Computed values

crystal  space group  system  theory  shear sound speed (polycrystalline) [km/s]  elastic-constant Debye temperature T_D [K]
zirconium tantalum aluminum carbide (ZrTaAlC)  P-6m2  -  GGA-PBEsol  3.607  478.6
Cd2HgZnTe4  Pmm2  -  GGA-PBEsol  1.580  165.4
AgCu3Ge2S4Te2  P1  -  GGA-PBEsol  2.222  267.9
WRu2Cu intermetallic  Pmmm  -  HSE  3.039  423.3
magnesium zirconium oxide (Mg2ZrO4)  C2/m  -  PBEsol+U  3.886  549.5
AsMg2PSr  P3m1  1 + 1 superlattice  SOGGA  3.424  393.2
hafnium ruthenium vanadium silicide (HfRuVSi2)  I-4m2  -  GGA-PBEsol  1.799  246.7
Cu2Hg2In2S5Te  P1  -  MACE-MPA-0 (machine-learned potential)  1.748  199.7
potassium sodium selenide (K7NaSe4)  P-43m  -  PET-OMAD-S (machine-learned potential)  1.785  181.1
Mg2Co3Ga  R-3m  -  GGA-PBEsol  3.218  448.8
Cu2HgIn2SSe4  Cm  -  GGA-PBEsol  1.842  213.0
CaLa7Zn2 intermetallic  Amm2  -  SevenNet-0 (machine-learned potential)  0.971  101.9
lutetium tin oxide (Lu2Sn2O7)  C2/m  -  HSE  2.476  332.1
manganese mercury chloride (MnHgCl2)  C2/m  -  GGA-PBEsol  1.065  119.9
S5TeZn6  Cm  -  GGA-PBEsol  2.646  321.4
scandium lead germanide (Sc4PbGe3)  Cm  -  PET-OMAD-S (machine-learned potential)  2.759  336.1
hafnium titanium sulfide (Hf2TiS3)  P-62c  -  PET-OMAD-S (machine-learned potential)  3.431  448.9
GeSiSn2  Pmm2  -  AM05  2.531  275.8
K2Li3I5  C2/m  -  GGA-PBEsol  1.363  140.6
Pd2Al3Sn  Pn-3m  -  GGA-PBEsol  2.537  322.6
CaLuNO  Pmma  -  GGA-PBEsol  2.683  356.8
AsBr3Cl3MgRb  P1  -  GGA-PBEsol  1.410  148.8
strontium lutetium silver sulfide (SrLuAgS3)  Cmcm  -  GGA-PBEsol  1.996  239.5
Pb4S3Se  Pm-3m  -  PET-OMAD-S (machine-learned potential)  1.767  197.3
MoPd2Ir  Cmcm  -  PET-OMAD-S (machine-learned potential)  2.644  362.3
yttrium silver gallium silicide (YAg2GaSi)  Cmcm  -  MACE-MPA-0 (machine-learned potential)  2.328  288.2
zinc hafnium oxide (Zn2HfO4)  Imma  -  GGA-PBEsol  2.772  408.5
CdSbO2I  P21/m  -  AM05  1.524  187.0
Ca2GeO6Si  Pmc2_1  -  GGA-PBEsol  3.482  490.0
strontium thallium gallium phosphide (SrTlGaP2)  C2/m  -  PET-MAD-S 1.6 (machine-learned potential)  2.562  287.9
Ta5V3W2Ru2 intermetallic  I4mm  -  PET-OMat-S (machine-learned potential)  2.404  319.2
magnesium mercury telluride (MgHgTe2)  Cm  -  GGA-PBEsol  1.464  151.4